First-principles data

dimolybdenum nitride [#141], unsupported 0.75-nm-thick nanosheet with (101) faces, made, atomic layers: 12, termination: Mo on Mo/N (both surfaces), as-cut outer layer spacing: 0.94 Å, temperature: 300 K, current direction: [11̄1̄]
functional: PBEsol + non-self-consistent spin-orbit coupling on rescaled r2SCAN geometries
remark: not checked against measurements
width-normalized ballistic conductance at ΔEF = -0.2 eV: 6.20 G₀/nm
width-normalized ballistic conductance at ΔEF = -0.1 eV: 5.14 G₀/nm
width-normalized ballistic conductance at ΔEF = +0.1 eV: 5.26 G₀/nm
width-normalized ballistic conductance at ΔEF = +0.2 eV: 4.40 G₀/nm

titanium trialuminide [#139], unsupported 0.46-nm-thick nanosheet with (112) faces, made, D022 structure, 2 atomic layers, 300 K, current along [1-10]
functional: DFT (r2SCAN)
remark: not checked against measurements; magnetic here, unlike the bulk, perhaps spuriously; functionals differ widely on its moments
width-normalized ballistic conductance at ΔEF = -0.2 eV: 1.67 G₀/nm
width-normalized ballistic conductance at ΔEF = -0.1 eV: 1.65 G₀/nm
width-normalized ballistic conductance at ΔEF = +0.1 eV: 2.13 G₀/nm
width-normalized ballistic conductance at ΔEF = +0.2 eV: 2.23 G₀/nm

ruthenium monoaluminide [#221], unsupported 2.95-nm-thick nanosheet with (110) faces, made, 14-atomic-layer slab, ordered N adsorption on the top side at a coverage of 7.9 × 10¹⁴ atoms/cm², conduction along [001] at 300 K
functional: DFT (r2SCAN)
remark: not checked against measurements; magnetic here, unlike the bulk, perhaps spuriously; functionals differ widely on its moments
width-normalized ballistic conductance at ΔEF = -0.2 eV: 44.2 G₀/nm
width-normalized ballistic conductance at ΔEF = -0.1 eV: 43.9 G₀/nm
width-normalized ballistic conductance at ΔEF = +0.1 eV: 37.2 G₀/nm
width-normalized ballistic conductance at ΔEF = +0.2 eV: 33.2 G₀/nm

moly disilicide [#139], unsupported 1.13-nm-thick nanosheet with (110) faces, made, 5-atomic-layer slab, ordered O adsorption on the top side at a coverage of 5.6 × 10¹⁴ atoms/cm², conduction along [11̄1̄] at 300 K
functional: DFT (r2SCAN)
remark: not checked against measurements
ballistic conductance per unit width: 3.64 G₀/nm
area-normalized ballistic conductance: 0.249 ×10¹⁵ S/m²
ballistic conductance per unit area normalised by its bulk value: 1.84
conductivity normalised by its bulk value at the same constant τ: 1.05
fraction of the adsorbate-free film's ballistic conductance along the same lattice direction: 0.793

molybdenum [#229], unsupported 1.12-nm-thick nanosheet with (110) faces, made, 5-atomic-layer slab, ordered N adsorption on the top side at a coverage of 7.1 × 10¹⁴ atoms/cm², conduction along [11̄1̄] at 300 K
functional: PBEsol on rescaled r2SCAN geometries
remark: not checked against measurements
width-normalized ballistic conductance at ΔEF = -0.2 eV: 15.2 G₀/nm
width-normalized ballistic conductance at ΔEF = -0.1 eV: 15.3 G₀/nm
width-normalized ballistic conductance at ΔEF = +0.1 eV: 13.8 G₀/nm
width-normalized ballistic conductance at ΔEF = +0.2 eV: 14.7 G₀/nm

Mo₃Al [#223], unsupported 0.93-nm-thick nanosheet with (100) faces, made, thickness: 7 atomic layers, termination: Al/Mo on each face, T = 300 K, J ∥ more conductive in-plane <100> axis
functional: PBEsol on rescaled r2SCAN geometries
remark: not checked against measurements
ballistic conductance per unit width: 7.51 G₀/nm
area-normalized ballistic conductance: 0.631 ×10¹⁵ S/m²
ballistic conductance per unit area normalised by its bulk value: 1.13
conductivity normalised by its bulk value at the same constant τ: 0.874

scandium trialuminide [#221], unsupported 1.02-nm-thick nanosheet with (100) faces, made, 5 atomic layers thick, Al-terminated top and bottom, top side covered with 6 ordered Cl adatoms per nm², current in the [011] direction at 300 K
functional: PBEsol on rescaled r2SCAN geometries
remark: not checked against measurements
ballistic conductance per unit width: 5.08 G₀/nm
area-normalized ballistic conductance: 0.387 ×10¹⁵ S/m²
ballistic conductance per unit area normalised by its bulk value: 0.671
conductivity normalised by its bulk value at the same constant τ: 0.546
fraction of the adsorbate-free film's ballistic conductance along the same lattice direction: 0.745

IrAl [#221], unsupported 4.02-nm-thick nanosheet with (110) faces, made, number of atomic layers: 19, T: 300 K, transport axis: [11̄0]
functional: RPBE on rescaled r2SCAN geometries
remark: not checked against measurements
width-normalized ballistic conductance at ΔEF = -0.2 eV: 13.8 G₀/nm
width-normalized ballistic conductance at ΔEF = -0.1 eV: 14.0 G₀/nm
width-normalized ballistic conductance at ΔEF = +0.1 eV: 15.2 G₀/nm
width-normalized ballistic conductance at ΔEF = +0.2 eV: 18.9 G₀/nm

niobium monoarsenide [#109], unsupported 1.77-nm-thick nanosheet with (001) faces, made, asymmetric slab of 12 atomic layers, ordered H adlayer (8.3 atoms/nm²) on the Nb-terminated top surface, 300 K, transport along the lower-conductivity in-plane <100> direction
functional: RPBE on rescaled r2SCAN geometries
remark: not checked against measurements; functionals differ widely on its moments
width-normalized ballistic conductance at ΔEF = -0.2 eV: 7.57 G₀/nm
width-normalized ballistic conductance at ΔEF = -0.1 eV: 6.91 G₀/nm
width-normalized ballistic conductance at ΔEF = +0.1 eV: 4.13 G₀/nm
width-normalized ballistic conductance at ΔEF = +0.2 eV: 2.94 G₀/nm

molybdenum monophosphide [#187], unsupported 1.11-nm-thick nanosheet with (0001) faces, made, 7 atomic layers thick, Mo-terminated top and bottom, top side covered with 5.5 ordered O adatoms per nm², current in the [11̄00] direction at 300 K
functional: DFT (r2SCAN)
remark: not checked against measurements
ballistic conductance per unit width: 7.33 G₀/nm
area-normalized ballistic conductance: 0.510 ×10¹⁵ S/m²
ballistic conductance per unit area normalised by its bulk value: 0.860
conductivity normalised by its bulk value at the same constant τ: 0.392
fraction of the adsorbate-free film's ballistic conductance along the same lattice direction: 0.883

metallic rhodium [#225], unsupported 1.1-nm-thick nanosheet with (111) faces, made, number of atomic layers: 5, T: 300 K, transport axis: [101̄]
functional: DFT (r2SCAN)
remark: not checked against measurements; magnetic here, unlike the bulk, perhaps spuriously; functionals differ widely on its moments
width-normalized ballistic conductance at ΔEF = -0.2 eV: 26.1 G₀/nm
width-normalized ballistic conductance at ΔEF = -0.1 eV: 25.2 G₀/nm
width-normalized ballistic conductance at ΔEF = +0.1 eV: 25.7 G₀/nm
width-normalized ballistic conductance at ΔEF = +0.2 eV: 24.7 G₀/nm

platinum [#225], unsupported 0.39-nm-thick nanosheet with (100) faces, made, number of atomic layers: 2, T: 300 K, transport axis: [011]
functional: DFT (PBEsol)
remark: not checked against measurements
width-normalized ballistic conductance at ΔEF = -0.2 eV: 6.04 G₀/nm
width-normalized ballistic conductance at ΔEF = -0.1 eV: 6.76 G₀/nm
width-normalized ballistic conductance at ΔEF = +0.1 eV: 9.13 G₀/nm
width-normalized ballistic conductance at ΔEF = +0.2 eV: 8.79 G₀/nm

zirconium mononitride [#225], unsupported 1.83-nm-thick nanosheet with (100) faces, made, number of atomic layers: 8, T: 300 K, transport axis: [001]
functional: PBEsol + non-self-consistent spin-orbit coupling on rescaled r2SCAN geometries
remark: not checked against measurements
ballistic conductance per unit width: 22.2 G₀/nm
area-normalized ballistic conductance: 0.945 ×10¹⁵ S/m²
ballistic conductance per unit area normalised by its bulk value: 0.898
conductivity normalised by its bulk value at the same constant τ: 0.820

Cu [Fm-3m], free-standing 1.45 nm thick (111) film, 7 atomic layers, 300 K, current along [10-1]
functional: RPBE on rescaled r2SCAN geometries
remark: not checked against measurements
ballistic conductance per unit width: 22.0 G₀/nm
area-normalized ballistic conductance: 1.15 ×10¹⁵ S/m²
ballistic conductance per unit area normalised by its bulk value: 1.03
conductivity normalised by its bulk value at the same constant τ: 0.969

copper dialuminide [#140], unsupported 1.87-nm-thick nanosheet with (101) faces, made, 30-atomic-layer slab, both surfaces Al-terminated, unrelaxed spacing of 0.34 Å to the subsurface Cu layer, T = 300 K, transport along [010]
functional: DFT (r2SCAN)
remark: not checked against measurements
width-normalized ballistic conductance at ΔEF = -0.2 eV: 14.0 G₀/nm
width-normalized ballistic conductance at ΔEF = -0.1 eV: 14.7 G₀/nm
width-normalized ballistic conductance at ΔEF = +0.1 eV: 13.5 G₀/nm
width-normalized ballistic conductance at ΔEF = +0.2 eV: 14.3 G₀/nm

aluminium [#225], unsupported 1.15-nm-thick nanosheet with (111) faces, made, 5-atomic-layer slab, ordered H adsorption on the top side at a coverage of 7.3 × 10¹⁴ atoms/cm², conduction along [101̄] at 300 K
functional: DFT (r2SCAN)
remark: not checked against measurements; the adsorbed layer is unstable against desorbing as molecules
ballistic conductance per unit width: 15.3 G₀/nm
area-normalized ballistic conductance: 1.03 ×10¹⁵ S/m²
ballistic conductance per unit area normalised by its bulk value: 0.749
conductivity normalised by its bulk value at the same constant τ: 0.506
fraction of the adsorbate-free film's ballistic conductance along the same lattice direction: 0.745

TiSi2 [Fddd], free-standing 0.62 nm thick (010) film, with a the shortest axis and c the longest, 9 atomic layers, both faces Si-terminated and cut 0.72 Å above the next Ti layer, 300 K, current along [100]
functional: DFT (r2SCAN)
remark: not checked against measurements
ballistic conductance per unit width: 4.02 G₀/nm
area-normalized ballistic conductance: 0.505 ×10¹⁵ S/m²
ballistic conductance per unit area normalised by its bulk value: 0.754
conductivity normalised by its bulk value at the same constant τ: 0.478

tantalum metal [#229], unsupported 1.17-nm-thick nanosheet with (110) faces, made, 5-atomic-layer slab, ordered N adsorption on the top side at a coverage of 6.5 × 10¹⁴ atoms/cm², conduction along [001] at 300 K
functional: DFT (r2SCAN)
remark: not checked against measurements
ballistic conductance per unit width: 20.4 G₀/nm
area-normalized ballistic conductance: 1.35 ×10¹⁵ S/m²
ballistic conductance per unit area normalised by its bulk value: 0.765
conductivity normalised by its bulk value at the same constant τ: 0.617
fraction of the adsorbate-free film's ballistic conductance along the same lattice direction: 0.873

nickel monosilicide [#62], unsupported 0.84-nm-thick nanosheet with (001) faces, made, 12 atomic layers, Si termination top and bottom, bulk-truncated d12(Si–Ni) = 0.59 Å, ordered Cl adatoms (5.9 nm⁻²) on the top face only, 300 K, I ∥ [100]
functional: PBEsol on rescaled r2SCAN geometries
remark: not checked against measurements
width-normalized ballistic conductance at ΔEF = -0.2 eV: 4.43 G₀/nm
width-normalized ballistic conductance at ΔEF = -0.1 eV: 4.85 G₀/nm
width-normalized ballistic conductance at ΔEF = +0.1 eV: 3.93 G₀/nm
width-normalized ballistic conductance at ΔEF = +0.2 eV: 4.30 G₀/nm

tungsten monocarbide [#187], unsupported 0.51-nm-thick nanosheet with (101̄0) faces, made, 4 atomic layers thick, inequivalent surfaces, C termination on top, current in the [12̄10] direction at 300 K
functional: PBEsol on rescaled r2SCAN geometries
remark: not checked against measurements; functionals differ widely on its moments
width-normalized ballistic conductance at ΔEF = -0.2 eV: 11.6 G₀/nm
width-normalized ballistic conductance at ΔEF = -0.1 eV: 11.0 G₀/nm
width-normalized ballistic conductance at ΔEF = +0.1 eV: 8.90 G₀/nm
width-normalized ballistic conductance at ΔEF = +0.2 eV: 8.33 G₀/nm

titanium monoaluminide [#123], unsupported 0.61-nm-thick nanosheet with (001) faces, made, indices of the four-atom cell, 3 atomic layers, both faces Al-terminated, 300 K, current along [100]
functional: RPBE on rescaled r2SCAN geometries
remark: not checked against measurements
ballistic conductance per unit width: 2.89 G₀/nm
area-normalized ballistic conductance: 0.364 ×10¹⁵ S/m²
ballistic conductance per unit area normalised by its bulk value: 0.428
conductivity normalised by its bulk value at the same constant τ: 0.391

RhAl [Pm-3m], free-standing 1.05 nm thick (110) film, 5 atomic layers, 300 K, current along [1-10]
functional: RPBE on rescaled r2SCAN geometries
remark: not checked against measurements
ballistic conductance per unit width: 5.27 G₀/nm
area-normalized ballistic conductance: 0.383 ×10¹⁵ S/m²
ballistic conductance per unit area normalised by its bulk value: 0.913
conductivity normalised by its bulk value at the same constant τ: 0.798

Ru2Si [Pnma], free-standing 0.99 nm thick (001) film, 16 atomic layers, both faces Si-terminated and cut 0.24 Å above the next Ru layer, 300 K, current along [100]
functional: RPBE on rescaled r2SCAN geometries
remark: not checked against measurements
ballistic conductance per unit width: 5.31 G₀/nm
area-normalized ballistic conductance: 0.413 ×10¹⁵ S/m²
ballistic conductance per unit area normalised by its bulk value: 0.825
conductivity normalised by its bulk value at the same constant τ: 0.673

ruthenium metal [#194], unsupported 1.76-nm-thick nanosheet with (112̄0) faces, made, number of atomic layers: 13, T: 300 K, transport axis: [0001]
functional: PBEsol + non-self-consistent spin-orbit coupling on rescaled r2SCAN geometries
remark: not checked against measurements; functionals differ widely on its moments
width-normalized ballistic conductance at ΔEF = -0.2 eV: 24.7 G₀/nm
width-normalized ballistic conductance at ΔEF = -0.1 eV: 23.0 G₀/nm
width-normalized ballistic conductance at ΔEF = +0.1 eV: 23.1 G₀/nm
width-normalized ballistic conductance at ΔEF = +0.2 eV: 24.6 G₀/nm

nickel disilicide [#225], unsupported 3.05-nm-thick nanosheet with (110) faces, made, number of atomic layers: 16, T: 300 K, transport axis: [001]
functional: PBEsol on rescaled r2SCAN geometries
remark: not checked against measurements
ballistic conductance per unit width: 19.7 G₀/nm
area-normalized ballistic conductance: 0.499 ×10¹⁵ S/m²
ballistic conductance per unit area normalised by its bulk value: 0.904
conductivity normalised by its bulk value at the same constant τ: 0.761

Au [Fm-3m], free-standing 3.1 nm thick (100) film, 15 atomic layers, 300 K, current along [001]
functional: DFT (r2SCAN)
remark: not checked against measurements
width-normalized ballistic conductance at ΔEF = -0.2 eV: 32.5 G₀/nm
width-normalized ballistic conductance at ΔEF = -0.1 eV: 33.0 G₀/nm
width-normalized ballistic conductance at ΔEF = +0.1 eV: 33.1 G₀/nm
width-normalized ballistic conductance at ΔEF = +0.2 eV: 33.4 G₀/nm

osmium [#194], unsupported 0.65-nm-thick nanosheet with (0001) faces, made, number of atomic layers: 3, T: 300 K, transport axis: [112̄0]
functional: PBEsol on rescaled r2SCAN geometries
remark: not checked against measurements
width-normalized ballistic conductance at ΔEF = -0.2 eV: 10.3 G₀/nm
width-normalized ballistic conductance at ΔEF = -0.1 eV: 11.9 G₀/nm
width-normalized ballistic conductance at ΔEF = +0.1 eV: 12.8 G₀/nm
width-normalized ballistic conductance at ΔEF = +0.2 eV: 12.9 G₀/nm

elemental silver [#225], unsupported 0.44-nm-thick nanosheet with (110) faces, made, number of atomic layers: 3, T: 300 K, transport axis: [11̄0]
functional: PBEsol + non-self-consistent spin-orbit coupling on rescaled r2SCAN geometries
remark: not checked against measurements
width-normalized ballistic conductance at ΔEF = -0.2 eV: 5.48 G₀/nm
width-normalized ballistic conductance at ΔEF = -0.1 eV: 5.58 G₀/nm
width-normalized ballistic conductance at ΔEF = +0.1 eV: 5.76 G₀/nm
width-normalized ballistic conductance at ΔEF = +0.2 eV: 5.84 G₀/nm

tantalum mononitride [#187], unsupported 0.43-nm-thick nanosheet with (0001) faces, made, 3 atomic layers, Ta-terminated on both sides, T = 300 K, transport along [112̄0]
functional: DFT (r2SCAN)
remark: not checked against measurements; magnetic here, unlike the bulk, perhaps spuriously; functionals differ widely on its moments
ballistic conductance per unit width: 6.90 G₀/nm
area-normalized ballistic conductance: 1.23 ×10¹⁵ S/m²
ballistic conductance per unit area normalised by its bulk value: 34.5
conductivity normalised by its bulk value at the same constant τ: 30.2
majority-spin ballistic conductance fraction G_maj/(G_maj + G_min): 26 %

PtSi [Pnma], free-standing 0.56 nm thick (100) film, 8 atomic layers, both faces Si-terminated and cut 0.96 Å above the next Pt layer, 300 K, current along [001]
functional: PBEsol + non-self-consistent spin-orbit coupling on rescaled r2SCAN geometries
remark: not checked against measurements
ballistic conductance per unit width: 3.54 G₀/nm
area-normalized ballistic conductance: 0.490 ×10¹⁵ S/m²
ballistic conductance per unit area normalised by its bulk value: 1.26
conductivity normalised by its bulk value at the same constant τ: 0.697

PtAl [P213], free-standing 0.49 nm thick (100) film, 4 atomic layers, both faces Al/Pt-terminated and cut 0.92 Å above the next Al/Pt layer, 300 K, current along the less conductive in-plane <100> axis
functional: DFT (r2SCAN)
remark: not checked against measurements
width-normalized ballistic conductance at ΔEF = -0.2 eV: 4.56 G₀/nm
width-normalized ballistic conductance at ΔEF = -0.1 eV: 4.76 G₀/nm
width-normalized ballistic conductance at ΔEF = +0.1 eV: 4.00 G₀/nm
width-normalized ballistic conductance at ΔEF = +0.2 eV: 4.11 G₀/nm

NiAl [Pm-3m], free-standing 1.21 nm thick (110) film, 6 atomic layers, with 8.6 F atoms/nm² adsorbed in an ordered layer on the top face, 300 K, current along [001]
functional: RPBE on rescaled r2SCAN geometries
remark: not checked against measurements
ballistic conductance per unit width: 13.8 G₀/nm
area-normalized ballistic conductance: 0.867 ×10¹⁵ S/m²
ballistic conductance per unit area normalised by its bulk value: 0.898
conductivity normalised by its bulk value at the same constant τ: 0.586
fraction of the adsorbate-free film's ballistic conductance along the same lattice direction: 0.891